According to one-shot HSE06 on r2SCAN+rVV10 orbitals and geometries, a free-standing (010) slab of antipolar orthorhombic (Pbca) HfO2 with 6 cation layers (indexed on a 10.0 × 5.2 × 5.0 Å cell, at +1.5% biaxial strain, bare) (remark: not checked against measurements; it may have no barrier to the lower form; only metastable) has a surface energy (mean of both faces, relative to the equally strained crystal) of 1.55 J m⁻² and a relative energy (unstrained monoclinic P21/c bulk taken as zero) of 492.4 meV per cation. At the r2SCAN+rVV10//rev-vdW-DF2 level, solid Y(C14H26NO2)3 (C14H26NO2 has SMILES COCCN=C(C=C([O-])C(C)(C)C)C(C)(C)C) (molecular crystal, space group P21/c, 4 formula units per primitive cell, hypothetical packing copied from the Er analogue) (remark: the same calculation in rev-vdW-DF2 missed its lab check on differences between like compounds) shows a static sublimation energy without vibrational contributions of 194.1 kJ/mol and a sublimation enthalpy at 298 K, estimated as the static lattice energy magnitude minus 2RT of 189.1 kJ/mol. According to RPBE//r2SCAN+rVV10, the reaction Sn(OCH3)* + F* + CH3OH(g) → Sn(OCH3)2* + HF(g) at a top Sn atom (originally bonded to 5 O and 1 F) on surface-fluorinated rutile-type SnO2(110) with an areal F density of 9.3 nm⁻² (1.29 nm² cell) (remark: not checked against measurements; a state may be metastable; its electronic state is in doubt; sensitive to the slab's thickness) has a ΔE_rxn for the ligand-uptake step of 2.21 eV. According to LAK on r2SCAN geometries, an O atom (bonded to 3 Ga; 3.56 Å from the defect) at an O vacancy holding two H (charge 0; as two H on metals; the missing O was bonded to 1 In and 2 Ga; nearest metals Ga at 2.0 Å, In at 2.0 Å, Ga at 2.4 Å, Ga at 3.0 Å and Ga at 3.2 Å) in amorphous oxide of In and Ga in the atomic ratio 1:5 (remark: such values missed their lab check; a learned potential made the glass) has a NQCC C_Q for ¹⁷O of 4.49 MHz.